DFT results

α-cristobalite SiO2(101) with 4.9 single silanols per nm², reaction O-AlMe(OiPr)* + O3 → O-Al(OiPr)(OOOMe)* (oxidant's insertion; following O-H* + AlMe2(OiPr) → O-AlMe(OiPr)* + CH4; the grafted Al is bonded to one O and one OH of the surface), 1.63 nm² cell; RPBE//r2SCAN+rVV10 (remark: not checked against measurements; a barrierless path may exist; a lower path may exist; one determinant describes ozone poorly); activation barrier (from the adsorbed state) 0.04 eV; transition-state energy (relative to the separated reactants) 0.26 eV; reverse barrier 2.76 eV; overall barrier (largest rise from any state to a later one) 0.26 eV
H-covered Si(110) surface, apart from the reacting sites, reaction Ga(CH3)3(g) → Ga(CH3)2* + CH3* (dissociative adsorption) at two bonded surface atoms (bare Si and bare Si), 1.25 nm² cell; HSE06-D3(BJ)//r2SCAN+rVV10 with a CCSD(T) cluster correction (remark: r2SCAN+rVV10 missed its lab check on barriers; the saddle may be that of another motion); activation barrier (from the adsorbed state) 0.03 eV; transition-state energy (relative to the separated reactants) -0.67 eV; reverse barrier (from an intermediate) 2.25 eV; overall barrier (largest rise from any state to a later one) 0.03 eV